[HSE] O interstitial near the SiO2/4H-SiC(1-100) interface, 0.1 Å into the amorphous SiO2 from interface 2, bonded to 3 Si at charge +2, bonded to 2 Si at charge -2 (remark: one site in one model; its rebonding leaves an atom further out short of a bond; this method missed its lab check): isotropic C-13 hyperfine coupling of the atom with the most spin (charge state -1) = 62.3 MHz
[r2SCAN+rVV10] ruthenocene on clean Ni(100), coverage 1.04 per nm², intact (remark: partly dissociated, with a bond stretched by over 18%): deformation energy of the surface = 0.18 eV, deformation energy of the adsorbate = 5.95 eV, interaction energy of the deformed adsorbate and surface = -8.78 eV, nonlocal dispersion term of the adsorption energy = -1.03 eV
[DD-PBE0 on HSE06 geometries] ferroelectric orthorhombic HfO2, aluminum–yttrium complex (Al_Hf–Y_Hf), charge -1, spin 1/2, about C1 symmetry, nucleus: Hf with 7 O at 2.02 to 2.29 Å, 2.29 Å from the atom with the most spin (remark: this charge is never the stable one; the electron may be partly the host's own; the isotropic part lacks core polarization): isotropic ¹⁷⁷Hf hyperfine coupling a = -9.12 MHz, axial ¹⁷⁷Hf hyperfine coupling b (A∥ = a + 2b) = -0.26 MHz
[DD-PBE0 on HSE06 geometries] HfZrO4 (Pc), Al on Zr's site next to Ga on Hf's site, polar orthorhombic phase, Hf and Zr in alternate (001) planes, charge -1, spin 1/2, about C1 symmetry, nucleus: Ga with 5 O at 1.92 to 2.12 Å, part of the defect, 2.31 Å from the atom with the most spin (remark: this charge is never the stable one): quadrupole coupling eQVzz/h of ⁶⁹Ga = 34.7 MHz, net spin on the atom (in its Voronoi cell) = -0.004 electrons
[PBEsol + Kubo-Greenwood] Ni2Al3 (P-3m1, No. 164), randomly distributed substitutional C on Ni sites, 6.0 per 100 lattice sites, or 15% of the Ni sites, atoms at rest, averaged over directions (remark: many defects may have changed form on relaxing; a cell changed shape, which a film might not allow): residual resistivity = 115 μΩ cm, residual resistivity per defect concentration = 19 μΩ cm per % of sites
[HSE06 on r2SCAN+rVV10 geometries] cation-codoped polar orthorhombic ZrO2 containing La (6.25% of cation sites) and W (3.12% of cation sites), stress-free, one quasi-random Zr29La2WO64 cell, lowest unconstrained path found for polarization reversal in 32 formula units (remark: not checked against measurements): switching barrier = 8.7 meV per formula unit
[GGA-PBEsol] bare ruthenium (0001) substrate, band of the Ru-C stretch of C bonded to O and Ru (2 modes per cell) at the reacting site after the step W(CO)5* → W(CO)4* + CO* (earlier: W(CO)6 dissociates at its bond to CO), 1.0 nm² cell (remark: such values missed their lab check in r2SCAN+rVV10; the product may have lower forms): harmonic wavenumber (intensity-weighted mean) = 485 cm-1
[RPBE on r2SCAN geometries] RhAl (Pm-3m, No. 221), vacancy-mediated migration of iron, on Al's site, paired with a vacancy of Al (remark: not checked against measurements): solute-vacancy binding energy (positive if they attract) = -0.06 eV
[r2SCAN on HSE06 geometries] wurtzite AlN (P63mc), Zr on Al's site next to interstitial N, charge -1, spin 1/2, about C1 symmetry, nucleus: Al with 4 N at 1.78 to 1.92 Å, 1.78 Å from the atom with the most spin (remark: this charge is never the stable one): quadrupole coupling eQVzz/h of ²⁷Al = 9.32 MHz, net spin on the atom (in its Voronoi cell) = 0.009 electrons
[DD-PBE0 on HSE06 geometries] 4H-SiC, oxygen–silicon complex (O_C–Si_C), 4H polytype, charge +1, spin 1/2, on the hexagonal site of C and the quasi-cubic site of C, about Cs symmetry, nucleus: C with 4 Si at 1.88 to 1.89 Å, 4.64 Å from the atom with the most spin (remark: this charge is never the stable one): isotropic ¹³C hyperfine coupling a = 16.2 MHz, axial ¹³C hyperfine coupling b (A∥ = a + 2b) = 1.42 MHz, net spin on the atom (in its Voronoi cell) = 0.016 electrons
[r2SCAN+rVV10] AlSb (F-43m, No. 216), boron in an interstitial position (B_i): distance from the B atom to its nearest neighbour, Al (charge -2) = 2.09 Å
[DD-r2SCAN] sinoite (Si2N2O), fluorine–fluorine complex (F_O–F_O), in its lowest form at each charge (remark: the pair may not be bound; not checked against measurements): relaxation volume (charge -2, Fermi level at the valence band top) = -8.1 Å³, relaxation volume (charge -2, Fermi level at the conduction band bottom) = -28.3 Å³, slope of the formation energy with tensile biaxial strain in the (001) plane (charge -2, Fermi level at the valence band top) = 256 meV/%, slope of the formation energy with tensile strain under uniaxial stress along [100] (charge -2, Fermi level at the valence band top) = 161 meV/%
[HSE] alpha-GeSe (Pnma, No. 62), argon in an interstitial position (Ar_i) (remark: this charge state isn't settled): distance from the Ar atom to its nearest neighbour, Ge (charge +1) = 2.80 Å
[r2SCAN+rVV10 on rescaled r2SCAN geometries] W (Pm-3n, No. 223), one iodine atom captured by a single vacancy, the lowest of the inequivalent W sites, I next to 14 W (remark: not checked against measurements; the small cell strains the interstitial, raising its energy): binding energy of interstitial I to the vacancy (positive if they attract, without zero-point energy) = 10.96 eV, binding energy of interstitial I to the vacancy (positive if they attract, with zero-point energy from r2SCAN) = 10.98 eV
[RPBE on rescaled r2SCAN geometries] Rh (Fm-3m), cleavage through a sheet of Cr on Rh sites in the (111) plane, 4.0 Cr per nm² or 1 per 4 primitive cells of the plane, neutral cell, cut between atomic planes 2.19 Å apart (remark: not checked against measurements): change in the rigid work of separation per Cr atom (from the pure crystal's) = 0.26 eV, peak traction (in rigid separation, estimated at r2SCAN's peak opening) = 30.0 GPa, relative change in the peak traction (from the pure crystal's, estimated at r2SCAN's peak opening) = 0.7 %
[detailed balance with unit sticking on rev-vdW-DF2] CH3CH2CH3 adsorbed on Al-terminated NiAl(100) (remark: this method missed its lab check on binding energies): log10 of the desorption rate constant in s⁻¹ (200 °C) = 12.3, log10 of the desorption rate constant in s⁻¹ (300 °C) = 12.6, log10 of the desorption rate constant in s⁻¹ (400 °C) = 12.9